C9H13F6N2O2PRu in #1; hybrid DFT (HSE06); calculated least direct gap: 4.57 eV; calculated band gap with spin-orbit coupling: 4.53 eV
C32H34 in P-1; r2SCAN+rVV10; electron density of states mass: 8.0 m_e; effective density of conduction states at 300 K: 5.7e+20 per cm³; distance to the next conduction band: 0.06 eV; hole mass: 25 m_e; hole density of states mass: 15 m_e; effective density of valence states at 300 K: 1.4e+21 per cm³
Sr2Ir2O7 in Fd-3m; DFT (r2SCAN); electrons per atom (filled shells, Ir 5d): 6.4; band centre from the Fermi level (filled shells, Ir 5d): -4.09 eV; electrons per atom (filled shells, O 2p): 4.9; band centre from the Fermi level (filled shells, O 2p): -3.43 eV
InCu2Ho2 in #127; DFT (r2SCAN); electrons per atom (filled shells, Ho 5d): 2.2; band centre from the Fermi level (filled shells, Ho 5d): -2.19 eV; electrons per atom (filled shells, Cu 3d): 9.7; band centre from the Fermi level (filled shells, Cu 3d): -3.41 eV; electrons per atom (filled shells, In 5s): 1.2; band centre from the Fermi level (filled shells, In 5s): -5.81 eV
SnLi2 in #63; DFT (r2SCAN); absorption of a small sphere in water (400 to 700 nm): 11 μm²/μm³; absorption of a small sphere in water (700 to 1350 nm): 3.3 μm²/μm³
NaLuPd6O8 in Pm-3; DFT (r2SCAN); bulk over shear modulus: 3.53; longitudinal sound speed: 5.45 km/s; transverse sound speed: 2.47 km/s; mean sound speed: 2.79 km/s; Debye temperature: 364 K; minimum lattice thermal conductivity: 1.1 W/(m K)
Cu4La3P4 in #71; DFT (r2SCAN); volume: 18.3 Å³/atom
BaPd2Sb2 in P4/nmm; DFT (r2SCAN); electrons per atom (filled shells, Ba 5p): 6.0; band centre from the Fermi level (filled shells, Ba 5p): -13.46 eV; electrons per atom (filled shells, Pd 4d): 9.4; band centre from the Fermi level (filled shells, Pd 4d): -3.11 eV; electrons per atom (filled shells, Sb 5s): 1.7; band centre from the Fermi level (filled shells, Sb 5s): -9.46 eV
Mn5SnO8 in C2; r2SCAN+U; bulk over shear modulus: 2.97; longitudinal sound speed: 6.32 km/s; transverse sound speed: 3.05 km/s; mean sound speed: 3.43 km/s; Debye temperature: 447 K; minimum lattice thermal conductivity: 1.3 W/(m K)
YTaO2(TeO3)2 in Cmce; DFT (r2SCAN); calculated least direct gap with spin-orbit coupling: 3.29 eV
PdFeTeO6 in #5; r2SCAN+U; energy above hull: 66 meV/atom; density: 6.27 g/cm³; formation energy with spin-orbit coupling: -1.079 eV/atom
Sc2La in #164; DFT (r2SCAN); absorption of a small sphere in water (400 to 700 nm): 17 μm²/μm³; absorption of a small sphere in water (700 to 1350 nm): 4.0 μm²/μm³
PaY2Tl2S6 in #12; r2SCAN+rVV10; electron mass (along b): 1.9 m_e; electron mass (at 12° from a): 2.3 m_e; electron mass (at 12° from the normal to the ab plane): 4.8 m_e
Mg2CrO5B in #55; r2SCAN+U; mean Bader charge (Mg): 1.76 e; mean Bader charge (Cr): 1.86 e; mean Bader charge (B): 2.41 e; mean Bader charge (O): -1.56 e
CdAg2GeO4 in #82; hybrid DFT (HSE06); calculated band gap: 0.84 eV
BaAg4Br6 in I-42m; hybrid DFT (HSE06); calculated least direct gap: 3.06 eV; calculated band gap with spin-orbit coupling: 3.01 eV